Calculated properties

- LaY₃Sc₄O₁₂ [No. 6]: SevenNet-0 (machine-learned potential) formation energy -3.57 eV/atom
- AlSb [F-43m]: GGA-PBE (remark: doubtful: it includes the strain energy of another functional's geometry) formation energy -0.18 eV/atom; vs measured: formation enthalpy -50.4 kJ/mol (zincblende, 298.15 K)
- SbI₃Cl₂F₆ [No. 2]: PBE+D3(BJ) formation energy -1.39 eV/atom
- HfV₃Si₄Ge₄ [No. 21]: GGA-PBEsol formation energy -0.38 eV/atom
- Y₆ScGaN₈ [No. 12]: r²SCAN+rVV10+SOC (remark: doubtful: it includes the strain energy of another functional's geometry) formation energy -1.78 eV/atom
- HfV₂TiO₈ [No. 6]: GGA-PBE (remark: doubtful: it includes the strain energy of another functional's geometry) formation energy -2.78 eV/atom
- HfTiCSi [No. 31]: SevenNet-0 (machine-learned potential) (remark: doubtful: it relaxed to a cell whose proportions differ from the given one's by over 8%) formation energy -0.62 eV/atom
- In4As3P [Cm]: optB86b-vdW (remark: doubtful: it includes the strain energy of another functional's geometry) formation energy -0.17 eV/atom
- Y₂Ga₂AlN₅ [No. 8]: DFT-LDA (remark: doubtful: it includes the strain energy of another functional's geometry) formation energy -1.13 eV/atom
- In2HfSiO7 [Cm]: GGA-PBEsol formation energy -2.46 eV/atom
- ordered Ga₀.₅Al₀.₅Sb [No. 160]: GGA-PBE formation energy -0.16 eV/atom
- YNbO₄ [No. 13]: GGA-PBEsol formation energy -3.28 eV/atom
- Pt₃In₂ [No. 194]: PET-OMat-S (machine-learned potential) formation energy -0.48 eV/atom
- Sr2H3NO6 [P-62m]: r2SCAN meta-GGA formation energy -1.71 eV/atom
- In3Al2GaP3As3 [Cm]: SCAN (remark: doubtful: it includes the strain energy of another functional's geometry) formation energy -0.42 eV/atom
- Mn₃Co₃Sn₂ [No. 38]: GGA-PBEsol (remark: doubtful: it includes the strain energy of another functional's geometry) formation energy 0.08 eV/atom
- BiSbSTe₂ [No. 160], sheet, 1 layer: r²SCAN+rVV10 formation energy -0.23 eV/atom
- Al3NPAs [P3m1]: PET-OMat-S (machine-learned potential) formation energy -0.51 eV/atom
- AgNbO3 [P4/mbm]: GGA-PBE (remark: doubtful: it includes the strain energy of another functional's geometry) formation energy -1.80 eV/atom
- ZrVSi [No. 129]: PET-OMat-S (machine-learned potential) formation energy -0.75 eV/atom
- PtSSe [No. 156], sheet, 1 layer: SevenNet-0 (machine-learned potential) (remark: doubtful: it includes the strain energy of another functional's geometry) formation energy -0.35 eV/atom
- ZrTi₂GeO₈ [No. 6]: revPBE (remark: doubtful: it includes the strain energy of another functional's geometry) formation energy -2.59 eV/atom
- GeHf3Si2N8 [Pm]: PBEsol+SOC (remark: doubtful: it includes the strain energy of another functional's geometry) formation energy -1.13 eV/atom
- LuTlAsCl [No. 160], sheet, 1 layer: DFT-LDA (remark: doubtful: it includes the strain energy of another functional's geometry) formation energy -1.17 eV/atom